* GaIn3P2Sb2 (Cm): r2SCAN meta-GGA lattice constant a 14.38 Å, lattice constant b 4.311 Å, lattice constant c 7.512 Å, density 5.215 g/cm³, mean distance to the nearest neighbour 2.564 Å, β of the conventional cell 100.2 °
* AlBN2 (P3m1): r2SCAN meta-GGA lattice constant a 2.857 Å, lattice constant c 4.648 Å, density 3.325 g/cm³, mean distance to the nearest neighbour 1.642 Å, shortest distance from N to its first shell of neighbours 1.518 Å, longest distance from N to its first shell of neighbours 1.883 Å